Computed values

Task: estimate the DD-PBE0 on HSE06 geometries result for O on N's site next to S on N's site in wurtzite AlN in P63mc (charge +1, spin 1/2, about C1 symmetry, nucleus: N with 4 Al at 1.86 to 1.90 Å, 1.86 Å from the atom with the most spin) (remark: this charge is never the stable one).
Answer: a_iso(¹⁴N) 27.8 MHz, dipolar hyperfine coupling T of ¹⁴N (A∥ = A_iso + 2T) 2.45 MHz, ¹⁴N NQCC -0.43 MHz and ∫(ρ↑ − ρ↓) dV over the atom's Voronoi cell 0.054 electrons

Task: estimate the HSE06 on r²SCAN geometries result for a Zn atom (bonded to 4 O at 1.93 to 2.06 Å) in a-GaZnO (Ga:Zn = 1:1) (pristine, quenched model 6) (remark: such values missed their lab check; a learned potential made the glass).
Answer: nuclear quadrupole coupling constant C_Q of ⁶⁷Zn -18.3 MHz

Q: What does G0W0@ωB97X-D3(BJ)//ωB97X-D3(BJ) give for gaseous Bi(NH2)2 (name: diamidobismuth) (remark: not checked against measurements)?
A: The binding energy of the occupied level numbered 13 from the HOMO, degenerate sets counted once is 25.5 eV and the binding energy of the occupied level numbered 14 from the HOMO, degenerate sets counted once is 26.0 eV.

Q: What does r²SCAN+rVV10 give for the etch step CHF3(g) → CHF2 (on 1 O) + F (on 1 Ga), with the surface's O-Ga parted (CHF3 breaking its C-F bond) on bare a-InGaZnO₄ (1.16 nm^2 surface supercell) (remark: not checked against measurements; a lower path may exist; one patch of a glass that a learned potential made)?
A: The activation barrier relative to the adsorbed state is 1.92 eV, the energy of the TS referenced to the separated reactants is 1.17 eV and the reverse barrier is 3.15 eV.

Q: What does PBEsol on HSE06 geometries give for a P-on-In antisite defect complexed with Si at the In position in zinc-blende InP (charge +2, spin 1/2, about Cs symmetry, nucleus: In with 4 P at 2.54 to 2.63 Å, 6.7 Å from the atom with the most spin)?
A: The ∫(ρ↑ − ρ↓) dV over the atom's Voronoi cell is 0.027 electrons.

Task: estimate the vdW-DF2 result for SiMe3Cl adsorbed on bare ZrN(100) (coverage 0.73 per nm², reacted: split into SiC3H9 (on Zr) and Cl (on Zr), 1 Si-Cl bond opened) (remark: the same calculation in r2SCAN+rVV10 missed its lab check; other products may be lower).
Answer: reactive adsorption energy from the gas (negative if exothermic) -1.95 eV

Task: estimate the HSE06 result for N at the O position complexed with Si at the La position in hexagonal La₂O₃ in No. 164 (most favourable atomic arrangement for each defect charge) (remark: not checked against measurements).
Answer: charge-state +2 relaxation volume, Fermi level pinned to the valence band edge -2.2 Å^3, relaxation volume in charge state +2 with the Fermi level at the conduction band minimum -0.6 Å^3, ∂E^f/∂ε_biax, (001) plane, tensile ε > 0, q = +2, E_F = VBM 165 meV/%, strain derivative of the defect formation energy for uniaxial stress along [100] (tensile strain positive), charge state +2, E_F at the VBM, minimum over defect orientations -73 meV/% and maximum strain derivative of the defect formation energy over orientations, uniaxial tension along [100], charge state +2, Fermi level at the VBM 97 meV/%

Q: What does DD-RSH-CAM give for a Fe interstitial defect in 4H-SiC?
A: The d_min(Fe–C), q = +3 is 1.93 Å.

Q: What does RPBE give for bulk diffusion of H in Ir (remark: the same calculation in r2SCAN missed its lab check)?
A: The E_a (diffusion, incl. any defect formation) is 0.31 eV.

Task: estimate the HSE06 result for B at the Si position complexed with P at the Si position in hafnon (HfSiO₄) (charge -1, spin 1/2, about C1 symmetry, nucleus: O with 1 P at 1.60 Å and 2 Hf at 2.21 to 2.27 Å, 1.6 Å from the atom with the most spin) (remark: this charge is never the stable one).
Answer: Fermi contact hyperfine coupling a_iso of ¹⁷O -20.6 MHz, anisotropic ¹⁷O hyperfine coupling constant b (A∥ = a + 2b) -4.59 MHz, ¹⁷O quadrupole coupling constant -5.95 MHz, electric field gradient asymmetry parameter 0.43, ∫(ρ↑ − ρ↓) dV over the atom's Voronoi cell 0.028 electrons and spin-up minus spin-down s occupation in the atom's PAW sphere 0.002 electrons

Task: estimate the optB86b-vdW on r²SCAN geometries result for Mg diffusing by the vacancy mechanism in hexagonal ZrB₂ in No. 191 (Zr sublattice, paired with V_Zr, rich limits at the elemental references or the onset of spontaneous vacancy formation, other compounds not considered) (remark: the same calculation in r2SCAN missed its lab check; may not be converged with the cell's size; diffusion in real samples may be far faster).
Answer: Q with thermal equilibrium vacancies (Zr-rich limit) 10.89 eV and Q with thermal equilibrium vacancies (B-rich limit) 7.73 eV

Task: estimate the r²SCAN with HSE06 band edges result for interstitial Cr in Aurivillius-phase SrBi2Ta2O9 in Cmc21 (in the growth that favours it most, with chemical potentials relative to the elements of -2.76 eV for Cr) (remark: a lower state may be missing; not checked against measurements).
Answer: formation energy at the VBM for charge state +5 -9.16 eV, formation energy at the VBM for charge state +4 -7.32 eV, formation energy at the VBM for charge state +3 -5.08 eV, formation energy at the VBM for charge state +2 -2.63 eV, formation energy at the VBM for charge state +1 0.52 eV and formation energy ΔE_f with the Fermi level at the center of the bandgap 0.21 eV

Task: estimate the r²SCAN result for Cd at the N position in tetragonal TiAlN₂ in No. 141 (ordered alloy) (remark: not checked against measurements).
Answer: E_sol(Cd) vs. bulk Cd and N₂ 13.22 eV

Q: What does r²SCAN give for an extra Ti atom in amorphous Si3N4 (charge +1, mean over cells) (remark: not checked against measurements; a learned potential made the glass; the guest binds to a flaw of the glass in some cells; a lower path may be missing)?
A: The diffusion barrier for 10 Å of travel starting at the global-minimum site is 4.00 eV.

Q: What does r²SCAN+rVV10//rev-vdW-DF2 give for Pt(CH2CHCH2)(CH2CHCH) adsorbed on Pt(111) (remark: the same calculation in rev-vdW-DF2 missed its lab check)?
A: The E_f [reference phases: Pt(s), CH₄(g), H₂(g)] is 4.97 eV.

Q: What does HSE06-D3(BJ)//r²SCAN+rVV10 give for the ligand transfer F* + Al(C2H5)3 → C2H5* + AlF(C2H5)2, which hands C2H5 to a top Hf atom (originally bonded to 6 F) on HfF₄ surface with (100) orientation (1.52 nm^2 surface supercell) (remark: not checked against measurements)?
A: The adsorption energy before reaction (negative if bound) is -1.64 eV, the reaction energy at infinite separation of both reactants and products is 0.07 eV, the reaction energy from the separated reactants to the adsorbed products, before desorption is -1.87 eV, the desorption energy of the product molecule is 1.95 eV and the net reaction energy including product desorption, relative to the separated reactants, for the lowest-energy surface form found is -0.04 eV.

Task: estimate the r²SCAN-D4/SMD//B3LYP-D4 with no outer waters result for the aqueous conversion of [Cu(NH3)5(H2O)]³⁺ (octahedral, triplet) to [Cu(NH3)5(H2O)]³⁺ (octahedral, singlet) (remark: not checked against measurements).
Answer: standard Gibbs free energy change at 25 °C 17.9 kJ mol⁻¹

Q: What does r²SCAN+rVV10 + harmonic transition-state theory on rescaled r²SCAN geometries and vibrations give for interstitial S (Sᵢ) diffusion in cubic Ta in No. 229 (in 1 bar H₂S + 1 bar H₂, dilute limit assumed, compound phases excluded) (remark: not checked against measurements; beyond the dilute limit, so only a formal value)?
A: The log₁₀ of the permeability Φ (atoms m⁻¹ s⁻¹) at 100 °C is 8.8, the log₁₀ of the permeability Φ (atoms m⁻¹ s⁻¹) at 400 °C is 13.6 and the log₁₀ of the permeability Φ (atoms m⁻¹ s⁻¹) at 800 °C is 15.9.

Q: What does transition-state theory on r²SCAN+rVV10 give for the reaction Sn-O + H2O → Sn-OH + H-O of one molecule with one Sn-O bond in SnO₂ in non-crystalline form (attack at the Sn of one SnO6 unit, 2.05 Å bond taken as typical, leaving O shared by 3 Sn at 102° and 130° to this bond) (remark: not checked against measurements; a learned potential made the glass; other bonds change too; the search is unsure in glasses with a metal; includes the molecule's move from another atom, where it may react more easily; the attacked bond doesn't fully break; no tunnelling or back reaction)?
A: The base-10 logarithm of the unimolecular rate constant in s⁻¹ for reaction of the pre-reactive complex at 400 °C is 12.5 and the base-10 logarithm of the unimolecular rate constant in s⁻¹ for reaction of the pre-reactive complex at 900 °C is 12.8.

Task: estimate the RPBE//rev-vdW-DF2 result for SiI2 adsorbed on Si-terminated HfSi(210) (axes b < c < a) (remark: the same calculation in rev-vdW-DF2 missed its lab check on binding energies).
Answer: ΔG_ads (harmonic approximation, 200 °C, 10 Pa) -0.81 eV, ΔG_ads (harmonic approximation, 300 °C, 10 Pa) -0.54 eV and ΔG_ads (harmonic approximation, 400 °C, 10 Pa) -0.28 eV

Q: What does HSE06 give for Ge at the Si position complexed with a Na interstitial defect in α-quartz SiO₂ in No. 154 (M_tot = 1 μ_B at q = 0, M_tot = 0 μ_B at q = -1, metastable state at q = -1) (remark: one charge is never the lowest (negative U); such values missed their lab check)?
A: The relaxation energy in charge state 0, from the equilibrium geometry of charge state -1 is 1.83 eV, the HR factor, q = 0, starting at the q = -1 geometry is 43, the effective phonon energy at charge 0, 0/-1 configuration coordinate is 38 meV, the relaxation energy in charge state -1, from the equilibrium geometry of charge state 0 is 1.82 eV, the HR factor, q = -1, starting at the q = 0 geometry is 47 and the effective phonon energy at charge -1, 0/-1 configuration coordinate is 33 meV.

Task: estimate the PBEsol result for H diffusion along the Cu(111)/Ru(0001) coincidence interface (13:12 coincidence cell, rotation angle 16.1°, Ru strained by -2.7% and -2.7%) (remark: the same calculation in r2SCAN missed its lab check; an idealized interface).
Answer: energy penalty for substitutional occupancy by H relative to its most stable state there 0.10 eV and interstitial H energy relative to the most stable H site there 0.00 eV

Task: estimate the r²SCAN result for an O atom (bonded to 2 In and 1 Ga at 1.80 to 2.25 Å) in amorphous oxide with a metal composition of In:Ga:Zn = 1:2:1 (pristine, quenched model 7) (remark: such values missed their lab check; a learned potential made the glass).
Answer: C_Q(¹⁷O) 6.15 MHz and quadrupolar asymmetry parameter η_Q 0.44

Q: What does LAK + Landauer transport give for Si at the Σ11(332)[1-10] STGB in bcc W (substitutional at W site, 1.06 solute atoms/nm²) (remark: the same calculation in r2SCAN missed its lab check on pure metals' clean boundaries; may not be converged)?
A: The solute contribution to the specific grain boundary resistance is -0.46 fΩ m², the Sharvin-corrected specific resistance is 1.76 fΩ m², the average electron reflection coefficient is 56.4 % and the areal Landauer conductance is 0.3197 ×10¹⁵ S/m².

Q: What does HISS give for Rh at the Ga position in β-Ga₂O₃ (6-coordinate Ga site, mean Ga–O bond length 2.00 Å, spin-only moments 1 μB (charge +1) and 0 μB (charge 0)) (remark: the host also self-traps holes; such barriers missed their lab check, and real ones can be far lower)?
A: The E_b,p (classical, CC diagram, q = 0 before capture) is 0.35 eV and the Marcus barrier for hole capture in charge state 0 is 0.31 eV.

Task: estimate the ωB97M-V/SMD//B3LYP-D4 result for the aqueous cleavage of the Si-Ge bond of Si(OH)-Ge at a corner of a ten-atom cage cut from silicon and capped with H, as on a (111) face, with Si elsewhere (a cluster model of SiGe) by HF (3 extra explicit H2O, [etchant] = 1 M, associative pathway) (remark: this method missed its lab check).
Answer: free energy of the pre-reaction complex with respect to the isolated reactants at 25 °C 19.2 kJ mol⁻¹, G_rel of the 1st TS (Si–F formation with 2-fold H transfer, 25 °C, separated reactants as reference) 58.5 kJ mol⁻¹, G(first intermediate, adduct) − G(separated reactants) at 25 °C 50.5 kJ mol⁻¹, second-intermediate free energy referenced to the free reactants (bond broken, entering group bonded to the centre, 25 °C) 53.1 kJ mol⁻¹ and relative Gibbs energy of the post-reaction complex (25 °C, separated reactants as zero) -54.8 kJ mol⁻¹

Q: What does rev-vdW-DF2 give for Al(Me-amd)(CH3)2 adsorbed on Ru(0001) (Me-amd: N,N'-dimethylacetamidinate) (remark: this method missed its lab check on binding energies; a bond is so stretched that an adsorbate may be little more than its pieces; some starts fell apart, so it may be short-lived)?
A: The ΔG_ads (harmonic approximation, 400 °C, 10 Pa) is -0.30 eV.

Q: What does transition-state theory with Eckart tunneling on PW6B95-D3(BJ)//ωB97X-D3(BJ) give for the gas-phase oxidative addition Cu(hfac) + CH3OH → CuH(CH3O)(hfac) (hfac: hexafluoroacetylacetonate) (remark: the same calculation in ωB97M-V missed its lab check on rates; in ωB97M-V at 300 °C it's limited by the product's own Gibbs energy, so only an upper bound; a species has a lower, rearranged form; may be far slower at low pressure)?
A: The log10 of the high-pressure-limit rate constant (cm³ molecule⁻¹ s⁻¹) at 100 °C is -32.4, the log10 of the high-pressure-limit rate constant (cm³ molecule⁻¹ s⁻¹) at 200 °C is -28.7, the log10 of the high-pressure-limit rate constant (cm³ molecule⁻¹ s⁻¹) at 300 °C is -26.2 and the log10 of the high-pressure-limit rate constant (cm³ molecule⁻¹ s⁻¹) at 400 °C is -24.5.

Task: estimate the RPBE//r²SCAN+rVV10 result for the reaction Si3H8(g) → Si3H7* + H* (dissociative adsorption) at the two atoms of one dimer (bare Ge and bare Ge) on H-terminated Ge(001)-(2×1) except at the reaction site (periodic surface cell, 2.56 nm²) (remark: r2SCAN+rVV10 missed its lab check on barriers).
Answer: activation barrier relative to the adsorbed state 0.41 eV, apparent barrier referenced to separated reactants 0.81 eV, reverse barrier 1.57 eV and effective energy barrier (largest climb from any state to any later state on the path) 0.81 eV

Task: estimate the PBE0-D3(BJ) on r²SCAN+rVV10 geometries result for the reaction B-O + H2 → B-H + H-O of one molecule with one B-O bond in borosilicate glass (BSG) with 4 B atoms per 15 Si atoms (Si₃₀B₈O₇₂ cell) (local environment of one typical 1.37 Å bond: 3 O around the attacked B, 1 B and 1 Si around the departing O, with a 118° bond angle at the latter) (remark: the glass is a bond-switching model).
Answer: computed E_LUMO − E_HOMO at Γ for the starting cell without the molecule 8.28 eV and computed band gap E_g of the simulation cell (Γ point, pre-reactive complex) 8.21 eV

Task: estimate the HSE06 result for an As vacancy with extra H near the As-terminated In₀.₅Ga₀.₅As(001)/Al₂O₃ interface (1.1 Å deep in In₀.₅Ga₀.₅As, interface 1, top As-terminated In₀.₅Ga₀.₅As(001)/Al₂O₃ interface) (remark: one site in one model; its depth differs with its charge; not checked against measurements).
Answer: binding energy of H relative to a free H atom (positive if bound), charge state 0 before and after binding 2.49 eV

Task: estimate the HISS result for interstitial O near the interface of orthorhombic Hf0.5Zr0.5O2(100) on amorphous SiO2 (1.2 Å into the amorphous SiO2 from interface 1, bonded to 1 O + 1 Si at charge +2, bonded to 1 Hf + 1 Si at charge -2) (remark: one site in one model; not converged with the cell's size; the same calculation in HSE06 missed its lab check).
Answer: (0/-2) charge transition level above the VBM of orthorhombic Hf₀.₅Zr₀.₅O₂ 2.94 eV